Calculated properties

Crystal  Symmetry  Case  Functional  Remark  Result
amorphous Ga-Zn oxide (Ga:Zn = 2:1)  -  O atom (bonded to 2 Ga and 1 Zn; 2.93 Å from the defect) at an O vacancy (charge +2; the missing O was bonded to 3 Ga; nearest metals Ga at 2.4 Å, Ga at 2.5 Å, Ga at 2.6 Å, Ga at 2.8 Å and Zn at 3.0 Å)  DFT-r2SCAN  such values missed their lab check; a learned potential made the glass; includes a lasting rearrangement of the glass  ¹⁷O quadrupole coupling constant (C_Q) 5.62 MHz; asymmetry η_Q of the quadrupole coupling tensor 0.08
the second intermediate in the aqueous cleavage of the Si-N bond of Si(OH)2-NH in the ring Si(OH)2NH(SiH2NH)2 (a cluster model of silicon nitride) by acid hydrolysis with H3O⁺  -  3 further explicit waters, etchant at 1 mol/L, associative path; at this point: adduct  ωB97M-V/SMD//B3LYP-D4  -  WBI of the Si–N bond to the leaving group 0.32; IAO charge on the central Si atom 1.82 e; intrinsic atomic orbital (IAO) charge of the departing nitrogen -0.96 e
bare Cu(111)  -  reaction RuO4 → RuO4* (between the inhibitors) at a full inhibitor layer of butylphosphonic acid (bound by BuPO3H2 → PC4H10O3* + ½ H2; 5.4 per nm²), less one molecule per cell,, 1.48 nm² cell  r2SCAN+rVV10  not checked against measurements; the inhibitors move aside, over an unknown barrier; the reference layer relaxed to a lower form; the top may be a constrained point on the way into the layer  ΔE‡ relative to the separated reactants -0.40 eV
TaN  P-6m2  free-standing 0.72 nm thick (0001) film, 5-atomic-layer slab, Ta termination on both surfaces, ordered O overlayer adsorbed on the upper one at a coverage of 6.7 atoms/nm², 300 K, current ∥ [1-100]  PBEsol + non-self-consistent spin-orbit coupling on rescaled r2SCAN geometries  not checked against measurements; a slightly lower magnetic state may exist  ballistic conductance normalised to width 7.05 G₀/nm; ballistic conductance per unit cross-sectional area 0.761 ×10¹⁵ S/m²; ballistic conductance per area normalized to the bulk value 40.2; conductivity normalised by its bulk value at the same constant τ 39.2